Simulation summary

Formula, Space group, System, Functional, Remark, Surface energy [J/m2]
In4GaAs2Bi3, I-4m2, "(100) surface, 6.9 Å film", LDA, doubtful: it includes the strain energy of another functional's geometry, 0.48